At the ωB97M-V/SMD//B3LYP-D4 with no outer waters level, the aqueous conversion of [Ti(C2O4)(OH)(H2O)3]⁺ (distorted octahedral, singlet, ligand bound by 2 carboxyl O) to [TiO(C2HO4)(H2O)4]⁺ (octahedral, singlet, ligand bound by 1 carboxyl O, protonated at carboxyl O) (balanced by liquid water; ligand, in any protonation state: oxalate) (remark: not checked against measurements) shows a Gibbs energy change under standard-state conditions at 25 °C of 8.5 kJ/mol.